Calculated properties

[DFT-PBEsol] Ir [Fm-3m, No. 225], Sc solute substituting for Ir at the 60° dislocation with Burgers vector 1/2⟨110⟩, Burgers vector b = 1/2⟨110⟩, ξ = ⟨110⟩, glide on (111), linear defect density of 1 per 8.1 Å: shortest interatomic distance to Sc in the bulk crystal = 2.69 angstrom, net charge on the scandium atom from Löwdin population analysis, in the bulk = 0.12 e
[DFT-r2SCAN] RuAl [Pm-3m], Sc on Ru's site at the antiphase boundary on (110), with a shift of 1/2[1-11], after sliding sideways from the ideal structure: dNN(Sc), site closest to fault plane = 2.662 angstrom, net atomic charge of Sc from Bader analysis, far from the fault = 1.42 e, distance between Sc and its closest neighboring atom, far from the fault = 2.763 angstrom, relaxation volume at a bulk-like site far from the fault plane = 8.7 Å³
[DFT-PBEsol] W [Im-3m, No. 229], substitutional Sc on the W site at the 1/2⟨111⟩ screw dislocation, b = 1/2⟨111⟩, ξ ∥ ⟨111⟩, defect repeated periodically every 8.2 Å along the line: shortest interatomic distance to Sc in the bulk crystal = 2.77 angstrom, net charge on the scandium atom from Löwdin population analysis, in the bulk = 0.16 e
[DFT-r2SCAN] interstitial Sc solute atom in hydrogenated amorphous silicon carbonitride SiCN:H (39% H), net charge +3, mean of per-cell minimum-energy sites (remark: this method missed its lab check; the glass is a bond-switching model): separation of the scandium atom from its closest neighbor = 2.05 angstrom